Computed values

triclinic Ca2Cr3O8 (P-1); r²SCAN+U; rms atomic displacement of calcium per Cartesian direction at 0 K: 0.046 angstrom; rms atomic displacement of chromium per Cartesian direction at 0 K: 0.037 angstrom; rms atomic displacement of oxygen per Cartesian direction at 0 K: 0.054 angstrom
perovskite LuGaO3; r2SCAN; rms atomic displacement of lutetium per Cartesian direction at 0 K: 0.030 angstrom; rms atomic displacement of gallium per Cartesian direction at 0 K: 0.035 angstrom; rms atomic displacement of oxygen per Cartesian direction at 0 K: 0.053 angstrom
LiNbO3-type LiOsO3 (R3c); r2SCAN; rms atomic displacement of lithium per Cartesian direction at 0 K: 0.086 angstrom; rms atomic displacement of osmium per Cartesian direction at 0 K: 0.024 angstrom; rms atomic displacement of oxygen per Cartesian direction at 0 K: 0.053 angstrom
alpha-LiAlO2 (R-3m); r2SCAN; rms atomic displacement of lithium per Cartesian direction at 0 K: 0.084 angstrom; rms atomic displacement of aluminum per Cartesian direction at 0 K: 0.041 angstrom; rms atomic displacement of oxygen per Cartesian direction at 0 K: 0.049 angstrom
tetragonal ThRh2Si2 (I4/mmm); r2SCAN; rms atomic displacement of thorium per Cartesian direction at 0 K: 0.028 angstrom; rms atomic displacement of rhodium per Cartesian direction at 0 K: 0.033 angstrom; rms atomic displacement of silicon per Cartesian direction at 0 K: 0.046 angstrom
rock-salt GaTe; r2SCAN; rms atomic displacement of gallium per Cartesian direction at 0 K: 0.053 angstrom; rms atomic displacement of tellurium per Cartesian direction at 0 K: 0.041 angstrom
monoclinic AgAuP3 (C2/m); r2SCAN; rms atomic displacement of silver per Cartesian direction at 0 K: 0.049 angstrom; rms atomic displacement of gold per Cartesian direction at 0 K: 0.038 angstrom; rms atomic displacement of phosphorus per Cartesian direction at 0 K: 0.048 angstrom
orthorhombic IrF4 (Fdd2); r2SCAN; rms atomic displacement of iridium per Cartesian direction at 0 K: 0.031 angstrom; rms atomic displacement of fluorine per Cartesian direction at 0 K: 0.063 angstrom
orthorhombic Cs2LiNd(BO3)2 (Pbcm); r2SCAN; rms atomic displacement of cesium per Cartesian direction at 0 K: 0.046 angstrom; rms atomic displacement of lithium per Cartesian direction at 0 K: 0.080 angstrom; rms atomic displacement of neodymium per Cartesian direction at 0 K: 0.034 angstrom; rms atomic displacement of boron per Cartesian direction at 0 K: 0.055 angstrom; rms atomic displacement of oxygen per Cartesian direction at 0 K: 0.065 angstrom
monoclinic Au2SeS (Cm); r²SCAN+rVV10; rms atomic displacement of gold per Cartesian direction at 0 K: 0.038 angstrom; rms atomic displacement of selenium per Cartesian direction at 0 K: 0.042 angstrom; rms atomic displacement of sulfur per Cartesian direction at 0 K: 0.050 angstrom
tetragonal LaOI (P4/nmm); r²SCAN+rVV10; rms atomic displacement of lanthanum per Cartesian direction at 0 K: 0.034 angstrom; rms atomic displacement of oxygen per Cartesian direction at 0 K: 0.057 angstrom; rms atomic displacement of iodine per Cartesian direction at 0 K: 0.043 angstrom
perovskite KNiF3 (Pm-3m); r²SCAN+U; rms atomic displacement of potassium per Cartesian direction at 0 K: 0.058 angstrom; rms atomic displacement of nickel per Cartesian direction at 0 K: 0.039 angstrom; rms atomic displacement of fluorine per Cartesian direction at 0 K: 0.065 angstrom
cubic Dy3Ni6Ga2 (Im-3m); r2SCAN; rms atomic displacement of dysprosium per Cartesian direction at 0 K: 0.033 angstrom; rms atomic displacement of nickel per Cartesian direction at 0 K: 0.044 angstrom; rms atomic displacement of gallium per Cartesian direction at 0 K: 0.041 angstrom
hexagonal GdCo3B2 (P6/mmm); r2SCAN; rms atomic displacement of gadolinium per Cartesian direction at 0 K: 0.031 angstrom; rms atomic displacement of cobalt per Cartesian direction at 0 K: 0.037 angstrom; rms atomic displacement of boron per Cartesian direction at 0 K: 0.058 angstrom
CN (Pnnm); r2SCAN; rms atomic displacement of carbon per Cartesian direction at 0 K: 0.041 angstrom; rms atomic displacement of nitrogen per Cartesian direction at 0 K: 0.042 angstrom
monoclinic ZnGeO3 (C2/c); r2SCAN; rms atomic displacement of zinc per Cartesian direction at 0 K: 0.043 angstrom; rms atomic displacement of germanium per Cartesian direction at 0 K: 0.035 angstrom; rms atomic displacement of oxygen per Cartesian direction at 0 K: 0.055 angstrom
orthorhombic Cs2NaScP2 (Ibam); r²SCAN+rVV10; rms atomic displacement of cesium per Cartesian direction at 0 K: 0.049 angstrom; rms atomic displacement of sodium per Cartesian direction at 0 K: 0.070 angstrom; rms atomic displacement of scandium per Cartesian direction at 0 K: 0.047 angstrom; rms atomic displacement of phosphorus per Cartesian direction at 0 K: 0.057 angstrom
monoclinic YBiS3 (P21/m); r²SCAN+rVV10; rms atomic displacement of yttrium per Cartesian direction at 0 K: 0.042 angstrom; rms atomic displacement of bismuth per Cartesian direction at 0 K: 0.036 angstrom; rms atomic displacement of sulfur per Cartesian direction at 0 K: 0.053 angstrom
monoclinic Fe6Ge5 (C2/m); r2SCAN; rms atomic displacement of iron per Cartesian direction at 0 K: 0.043 angstrom; rms atomic displacement of germanium per Cartesian direction at 0 K: 0.041 angstrom
orthorhombic Cs2Mn3Te4 (Ibam); r²SCAN+rVV10; rms atomic displacement of cesium per Cartesian direction at 0 K: 0.050 angstrom; rms atomic displacement of manganese per Cartesian direction at 0 K: 0.051 angstrom; rms atomic displacement of tellurium per Cartesian direction at 0 K: 0.044 angstrom
monoclinic Zn2CoTeO6 (C2/c); r²SCAN+U; rms atomic displacement of zinc per Cartesian direction at 0 K: 0.041 angstrom; rms atomic displacement of cobalt per Cartesian direction at 0 K: 0.041 angstrom; rms atomic displacement of tellurium per Cartesian direction at 0 K: 0.028 angstrom; rms atomic displacement of oxygen per Cartesian direction at 0 K: 0.054 angstrom
monoclinic Cu2NiSiO5 (C2/m); r²SCAN+U; rms atomic displacement of copper per Cartesian direction at 0 K: 0.042 angstrom; rms atomic displacement of nickel per Cartesian direction at 0 K: 0.041 angstrom; rms atomic displacement of silicon per Cartesian direction at 0 K: 0.041 angstrom; rms atomic displacement of oxygen per Cartesian direction at 0 K: 0.054 angstrom
monoclinic RbAuBr3 (C2/m); r²SCAN+rVV10; rms atomic displacement of rubidium per Cartesian direction at 0 K: 0.066 angstrom; rms atomic displacement of gold per Cartesian direction at 0 K: 0.040 angstrom; rms atomic displacement of bromine per Cartesian direction at 0 K: 0.058 angstrom
orthorhombic Fe3(BO3)2 (Pnnm); r²SCAN+U; rms atomic displacement of iron per Cartesian direction at 0 K: 0.043 angstrom; rms atomic displacement of boron per Cartesian direction at 0 K: 0.052 angstrom; rms atomic displacement of oxygen per Cartesian direction at 0 K: 0.055 angstrom